Task: estimate the HSE06 result for Li9BiSb2 (space group Immm).
Answer: longest distance from Li to its first shell of neighbours 3.356 Å

Task: estimate the HSE06 result for Li2Au2SeS (space group C2/m) (+1% biaxial strain in the (010) plane, other dimensions held) (remark: doubtful: two programs disagree under PBEsol).
Answer: longest distance from Li to its first shell of neighbours 3.086 Å